Computed values

Q: What does HSE06 on r2SCAN geometries give for an extra Ru atom in amorphous ZrSiO4 (charge +3, Fermi level at mid-gap, mean over cells' lowest sites) (remark: not checked against measurements; a learned potential made the glass)?
A: The insertion energy relative to an isolated Ru atom is -2.98 eV.

Q: What does PBEsol on rescaled r2SCAN geometries give for C at a vacancy trap on the Si sublattice of VSi2 in No. 180 (C next to 5 Si and 5 V, including the vacancy's formation, C taken from diamond, removed Si referred to the pure element) (remark: not checked against measurements)?
A: The energy of solution ΔE_sol (ZPE not included) is 3.33 eV.

Task: estimate the RPBE on rescaled r2SCAN geometries result for the B interstitial in TaSi2 in No. 180 (most stable site, B next to 4 Si and 4 Ta, B taken from α-rhombohedral B) (remark: not checked against measurements).
Answer: energy of solution ΔE_sol (ZPE not included) 1.60 eV

Q: What does RPBE on r2SCAN geometries give for the Ru interstitial in Mo3Si in No. 223 (remark: not checked against measurements)?
A: The heat of solution of Ru from bulk ruthenium is 5.51 eV.

Task: estimate the RPBE on r2SCAN geometries result for Ti on V's site in VN in P-6m2 (rich limits set by the pure elements or spontaneous vacancies, ignoring other compounds) (remark: not checked against measurements).
Answer: Ti impurity formation energy in the V-rich limit, referenced to bulk Ti -0.24 eV and Ti impurity formation energy in the N-rich limit, referenced to bulk Ti -2.19 eV

Q: What does RPBE on rescaled r2SCAN geometries give for P at a vacancy trap on the Ta sublattice of TaC in No. 225 (P next to 3 C, including the vacancy's formation, P taken from P2 gas, removed Ta referred to the pure element) (remark: not checked against measurements)?
A: The energy of solution ΔE_sol (ZPE not included) is 3.73 eV and the solution energy including r2SCAN zero-point energy is 3.77 eV.

Task: estimate the PBEsol on r2SCAN geometries result for substitutional Os on the Si site in RuSi in No. 221 (rich limits set by the pure elements or spontaneous vacancies, ignoring other compounds) (remark: not checked against measurements; may not be converged with the cell's size).
Answer: Os impurity formation energy in the Ru-rich limit, referenced to bulk Os 3.34 eV and Os impurity formation energy in the Si-rich limit, referenced to bulk Os 4.26 eV

Task: estimate the optB86b-vdW on r2SCAN geometries result for substitutional Ir on the Ni site in NiSi2 in No. 225 (remark: not checked against measurements).
Answer: defect formation energy of dissolved Ir, chemical potentials fixed by bulk Ir and bulk Ni -0.58 eV

Task: estimate the PBEsol on r2SCAN geometries result for Sc on Si's site in TiSi in Pnma (remark: not checked against measurements).
Answer: defect formation energy of dissolved Sc, chemical potentials fixed by bulk Sc and bulk Si 3.52 eV

Task: estimate the RPBE on rescaled r2SCAN geometries result for Br at a vacancy trap on the Ti sublattice of Al3Ti in No. 139 (Br next to 3 Ti and 9 Al, one Al atom moved from its own site to a site of Ti, including the vacancy's formation, Br taken from Br2 gas, removed Ti referred to the pure element) (remark: not checked against measurements).
Answer: energy of solution ΔE_sol (ZPE not included) 3.78 eV and solution energy including r2SCAN zero-point energy 3.80 eV

Task: estimate the r2SCAN+rVV10 on r2SCAN geometries result for Pd_i in amorphous Si3N4 (charge +2, Fermi level at mid-gap, mean over cells' lowest sites) (remark: not checked against measurements; a learned potential made the glass; the guest binds to a flaw of the glass in some cells; the glass settled further in some cells).
Answer: incorporation energy with respect to bulk Pd 3.35 eV and insertion energy relative to an isolated Pd atom -1.09 eV

Q: What does PBEsol on r2SCAN geometries give for Li_i in amorphous Ni50Zr50 (relaxed from the largest voids, mean over sites) (remark: not checked against measurements; a learned potential made the glass)?
A: The incorporation energy with respect to bulk Li is 0.74 eV.

Q: What does r2SCAN meta-GGA give for substitutional Be on the Al site in AlV2C in No. 194 (remark: not checked against measurements)?
A: The defect formation energy of dissolved Be, chemical potentials fixed by bulk Be and bulk Al is 1.03 eV.

Q: What does HSE06 on r2SCAN geometries give for Ru_i in amorphous WO3 (charge +4, Fermi level at mid-gap, mean over cells' lowest sites) (remark: not checked against measurements; a learned potential made the glass; the glass settled further in some cells)?
A: The insertion energy relative to an isolated Ru atom is -7.97 eV.

Q: What does RPBE on r2SCAN geometries give for Sb_i in amorphous W2C (relaxed from the largest voids, mean over sites) (remark: not checked against measurements; a learned potential made the glass; an estimate, as the glass settled further at some sites)?
A: The incorporation energy with respect to bulk Sb is 2.65 eV.

Q: What does PBEsol on r2SCAN geometries give for Sb_i in amorphous Mo2C (relaxed from the largest voids, mean over sites) (remark: not checked against measurements; a learned potential made the glass)?
A: The incorporation energy with respect to bulk Sb is 1.37 eV.

Task: estimate the optB86b-vdW on r2SCAN geometries result for substitutional Be on the B site in ZrB2 in No. 191 (rich limits set by the pure elements or spontaneous vacancies, ignoring other compounds) (remark: not checked against measurements; may not be converged with the cell's size).
Answer: Be impurity formation energy in the Zr-rich limit, referenced to bulk Be -0.69 eV and Be impurity formation energy in the B-rich limit, referenced to bulk Be 0.89 eV

Task: estimate the r2SCAN meta-GGA result for substitutional Ag on the Al site in Al3Ni2 in No. 164 (the lowest of the inequivalent sites) (remark: not checked against measurements).
Answer: defect formation energy of dissolved Ag, chemical potentials fixed by bulk Ag and bulk Al 1.87 eV

Task: estimate the optB86b-vdW on r2SCAN geometries result for the Cd interstitial in V2N in No. 162 (remark: not checked against measurements).
Answer: heat of solution of Cd from bulk cadmium 7.32 eV

Q: What does r2SCAN on r2SCAN+rVV10 geometries give for one triplet O2 molecule in MgAl2O4 glass (at one cell's lowest site, centred 1.63 Å from the nearest atom of the undisturbed glass, closest contact O to Mg 2.37 Å) (remark: not checked against measurements; a learned potential made the glass; bonds of the glass change; the search can miss sites where the gas takes an electron or reacts)?
A: The solution energy E_sol (gas-phase reference, negative = bound) is 0.95 eV.

Q: What does r2SCAN meta-GGA give for substitutional Sn on the W site in W2C in No. 162 (remark: not checked against measurements)?
A: The defect formation energy of dissolved Sn, chemical potentials fixed by bulk Sn and bulk W is 3.34 eV.

Q: What does PBEsol on rescaled r2SCAN geometries give for vacancy-trapped bromine in Pt in No. 225 (Br next to 12 Pt, including the vacancy's formation, Br taken from HBr with release of H2) (remark: not checked against measurements; run without spin, though r2SCAN would give the crystal moments)?
A: The energy of solution ΔE_sol (ZPE not included) is 3.08 eV and the solution energy including r2SCAN zero-point energy is 3.07 eV.

Q: What does optB86b-vdW on r2SCAN geometries give for substitutional In on the N site in ZrN in No. 225 (rich limits set by the pure elements or spontaneous vacancies, ignoring other compounds) (remark: not checked against measurements)?
A: The In impurity formation energy in the Zr-rich limit, referenced to bulk In is 6.78 eV and the In impurity formation energy in the N-rich limit, referenced to bulk In is 9.60 eV.

Q: What does RPBE on r2SCAN geometries give for an extra Ge atom in amorphous Ni50Zr50 (relaxed from the largest voids, mean over sites) (remark: not checked against measurements; a learned potential made the glass)?
A: The incorporation energy with respect to bulk Ge is -0.76 eV.

Task: estimate the DD-PBE0 on r2SCAN geometries result for an Mn-atom interstitial in amorphous SiCN:H film material with hydrogen concentration of 39 at.% (charge +3, Fermi level at mid-gap, mean over cells' lowest sites) (remark: not checked against measurements; the glass is a bond-switching model; charge or spin leaves the guest in some cells; an electronic state is unsure; the glass settled further in some cells).
Answer: insertion energy relative to an isolated Mn atom 2.97 eV

Q: What does PBEsol on rescaled r2SCAN geometries give for C at a vacancy trap on the Si sublattice of Pd2Si in No. 189 (the lowest of the inequivalent Si sites, C next to 6 Pd, including the vacancy's formation, C taken from diamond, removed Si referred to the pure element) (remark: not checked against measurements)?
A: The energy of solution ΔE_sol (ZPE not included) is 4.54 eV.

Task: estimate the r2SCAN meta-GGA result for an Ir-atom interstitial in amorphous SiCN:H film material with hydrogen concentration of 21 at.% (charge +1, Fermi level at mid-gap, mean over cells' lowest sites) (remark: not checked against measurements; the glass is a bond-switching model; the guest binds to a flaw of the glass in some cells).
Answer: incorporation energy with respect to bulk Ir -0.02 eV and insertion energy relative to an isolated Ir atom -7.12 eV

Q: What does r2SCAN+rVV10 on rescaled r2SCAN geometries give for Ar at a vacancy trap on the Al sublattice of AlCo in No. 221 (Ar next to 8 Co and 6 Al, including the vacancy's formation, Ar taken from Ar gas, removed Al referred to the pure element) (remark: not checked against measurements; run without spin, though r2SCAN would give the crystal moments)?
A: The energy of solution ΔE_sol (ZPE not included) is 10.16 eV and the solution energy including r2SCAN zero-point energy is 10.19 eV.

Q: What does r2SCAN+rVV10 on r2SCAN geometries give for an extra Ir atom in amorphous SrTiO3 (charge +3, Fermi level at mid-gap, mean over cells' lowest sites) (remark: not checked against measurements; a learned potential made the glass)?
A: The incorporation energy with respect to bulk Ir is 2.64 eV and the insertion energy relative to an isolated Ir atom is -4.94 eV.

Q: What does r2SCAN meta-GGA give for substitutional Os on the Al site in Al2Cu in No. 140 (remark: not checked against measurements)?
A: The defect formation energy of dissolved Os, chemical potentials fixed by bulk Os and bulk Al is 0.55 eV.

Q: What does HSE06 on r2SCAN geometries give for an extra Ni atom in ordinary-density amorphous SiO2 built by bond switching (charge +1, Fermi level at mid-gap, mean over cells' lowest sites) (remark: not checked against measurements; the glass is a bond-switching model)?
A: The insertion energy relative to an isolated Ni atom is -2.14 eV.

Task: estimate the optB86b-vdW on r2SCAN geometries result for the Mg interstitial in NbB2 in No. 191 (remark: not checked against measurements; it pushes an atom of B off its site).
Answer: heat of solution of Mg from bulk magnesium 9.42 eV